DFT results

alpha-cristobalite SiO2 (101) surface carrying 4.9 × 10¹⁴ single silanols/cm², band of the O-H stretch of weakly hydrogen-bonded OH bonded to Si (the higher in wavenumber of 2 such; one mode per cell) at the reacting site after the step Zn-O-H* + HfCl4 → Zn-O-HfCl3* + HCl (earlier: ZnMe2 binds at O-H and loses Me as CH4, then H2O replaces the grafted group's Me with OH, releasing CH4), A_cell = 1.6 nm² by GGA-PBEsol (remark: such values missed their lab check in r2SCAN+rVV10; the product may have lower forms) -> harmonic frequency 3633 cm-1